DFT results

DFT (PBE) gives PbNiRhMn in F4̄3m, no. 216 a density of states within about 0.2 eV of the Fermi level of 0.812 states/eV per atom, a mean Fermi velocity of 3.894 10⁵ m/s, a spin polarisation near the Fermi level of -32.44 % and a largest spin moment on one atom of 3.643 μB.
DFT (PBE) predicts that ordered RuGe₀.₂₅Si₀.₇₅ in R3, no. 146 (+2.4% (112̄0) biaxial strain) (remark: doubtful: the gap is so narrow that the bands may be crossed or inverted) has a calculated band gap of 0.07 eV.
DFT (PBE) gives Ni₂Pd₃Co in Fd3̄m, no. 227 a largest spin moment on one atom of 1.920 μB.
DFT-LDA predicts that TiSiC₂ in P3m1, no. 156 (uniaxial strain ε = -2.4% along [112̄0]) (remark: doubtful) has a hole mass (harmonic mean over directions) of 0.762 m_e.